- gas-phase dissociative ionization e⁻ + Hf(OEt)3 → Hf(OEt)2 + OEt⁺ (rearranged) + 2 e⁻: B2GP-PLYP-D3(BJ)//ωB97X-D3(BJ) (remark: not checked against measurements) thermodynamic threshold (T = 0 K) 11.18 eV
- the gas-phase dissociative ionization e⁻ + SiH3(NHtBu) → SiH2(NHtBu) + H⁺ + 2 e⁻: r²SCAN-D4//ωB97X-D3(BJ) (remark: not checked against measurements) thermodynamic threshold (T = 0 K) 17.21 eV